First-principles data

At the SevenNet-l3i5 (machine-learned potential) level, NbTi3Si4 (space group Pmmm) shows a formation energy from the elements of -0.48 eV per atom.